Simulation summary

Formula & Space group & System & Functional & Remark & Result \\
\hline
1T-niobium(IV) telluride & - & -1.5% uniaxial deformation along [1-100] & LDA & - & electronic density of states near the Fermi level (within about 0.2 eV) 0.684 states/eV per atom; average v_F 4.313 10⁵ m/s \\
C2 Si1 V1 & R3m & - & PBEsol & - & electronic density of states near the Fermi level (within about 0.2 eV) 0.529 states/eV per atom; average v_F 2.544 10⁵ m/s; G_Hill 94.61 GPa; VRH Young's modulus 247.2 GPa; elastic stiffness coefficient c11 403.6 GPa; elastic stiffness coefficient c12 133.0 GPa \\
C2 Ga1 P1 Zr4 & P-6m2 & - & LDA & - & electronic density of states near the Fermi level (within about 0.2 eV) 0.428 states/eV per atom \\
Ru1 Ta1 Zr1 & I4mm & - & SOGGA & - & electronic density of states near the Fermi level (within about 0.2 eV) 0.393 states/eV per atom; average v_F 5.751 10⁵ m/s \\
nickel disulphide (NiS2) & Pnnm & - & LDA & - & electronic density of states near the Fermi level (within about 0.2 eV) 0.716 states/eV per atom \\
ordered W0.5Mo0.5Ru & Pmmm & - & HSEsol & - & electronic density of states near the Fermi level (within about 0.2 eV) 0.728 states/eV per atom; average v_F 7.009 10⁵ m/s \\
C2 N2 Nb1 Zr3 & Cmmm & - & HSE06 & - & electronic density of states near the Fermi level (within about 0.2 eV) 0.275 states/eV per atom \\
Al4 Ti2 Zr1 & I4/mmm & - & optB88-vdW & - & electronic density of states near the Fermi level (within about 0.2 eV) 0.793 states/eV per atom \\
SrMgZn2Ge2 & P-3m1 & -2.4% biaxial strain in the (0001) plane & HSE06 & - & electronic density of states near the Fermi level (within about 0.2 eV) 0.096 states/eV per atom; strain energy E_s 12.90 meV/atom; average in-plane stress (σ_xx + σ_yy)/2 (tensile > 0) -4.311 GPa \\
ordered Ge0.5SiSn0.5C & I-4m2 & - & PBEsol & - & electronic density of states near the Fermi level (within about 0.2 eV) 0.185 states/eV per atom \\
Ag1 Cd1 Hf1 Zr1 & P4mm & - & HSE06 & - & electronic density of states near the Fermi level (within about 0.2 eV) 0.292 states/eV per atom; average v_F 6.209 10⁵ m/s \\
Ru3AlNi2 & P3m1 & - & HSE06 & doubtful: the cells may be in different spin or electronic states, so their differences needn't come from the stated change & electronic density of states near the Fermi level (within about 0.2 eV) 0.466 states/eV per atom \\
AuCu & I41/amd & - & PBEsol & - & electronic density of states near the Fermi level (within about 0.2 eV) 0.299 states/eV per atom; average v_F 10.26 10⁵ m/s \\
Co2 Ru1 Si2 & I4/mmm & under biaxial strain of +2% in the (001) plane, other dimensions fixed & LDA & - & electronic density of states near the Fermi level (within about 0.2 eV) 1.311 states/eV per atom; spin polarization near the Fermi level -11.29 %; maximum spin magnetic moment on a single atom 0.213 μ_B \\
1T-titanium(IV) telluride & P-3m1 & - & r2SCAN+D3(BJ) & - & electronic density of states near the Fermi level (within about 0.2 eV) 0.419 states/eV per atom; average v_F 4.040 10⁵ m/s \\
Ag1 Ni6 Sb1 & P-6m2 & in the Ni6InSb lattice & LDA & - & electronic density of states near the Fermi level (within about 0.2 eV) 1.433 states/eV per atom; spin polarization near the Fermi level -12.53 %; maximum spin magnetic moment on a single atom 0.079 μ_B \\